Calculated properties

When Rh$_{3}$PdPt$_{2}$O$_{6}$ [C2/m] is calculated with mBEEF, the density of states within about 0.4 eV of the Fermi level is 0.146 states/eV per atom. When Sn$_{3}$Si$_{4}$C$_{3}$ [R3m] (+3% biaxial strain parallel to (0001), zero out-of-plane strain) is calculated with AM05, the calculated band gap is 0.00 eV. When A15 Mo$_{3}$Ir is calculated with DFT-LDA, the density of states within about 0.2 eV of the Fermi level is 1.145 states/eV per atom. When Hf2TiC3 [I4/mmm] is calculated with r2SCAN meta-GGA, the formation energy is -1.06 eV/atom.